DFT results

Compound; Symmetry; Case; Method; Remark; Result
reaction Ti(CH3)2(Cp)* → Ti(CH3)2* + (Cp)* on Al-terminated Al3Ti(110); -; -; RPBE//rev-vdW-DF2; only an estimate, as no saddle converged; activation barrier from the adsorbed reactant 1.27 eV
(50-52) twin boundary in WC-type TaN; -; -; PBEsol; "not checked against measurements; a lower structure may exist"; grain boundary energy 2.853 J/m²
B-tantalum pentoxide; C2/c, no. 15; Ca at the Ta position (Ca_Ta), chemical potentials referenced to the elemental phases; r2SCAN with HSE06 band edges; not checked against measurements; "formation energy with Fermi level in mid gap 4.40 eV; most stable charge with Fermi level in mid gap -3 e"
SiMe3(NMe2) adsorbed on hydroxylated monoclinic ZrO2(-111), with 4.5 bridging OH per nm²; -; coverage 0.75 per nm², intact; RPA@PBEsol//r2SCAN+rVV10; "not checked against measurements; a bond of the surface opens"; adsorption energy (negative if bound) -0.70 eV